DFT results

monoclinic Mg<sub>2</sub>CdI<sub>6</sub> [C2/m] / rVV10 / formation enthalpy -1.24 eV atom⁻¹
V2MoCr [F-43m] / MACE-MPA-0 (machine-learned potential) (remark: without LO-TO splitting) / top zone-centre optical mode 292 cm-1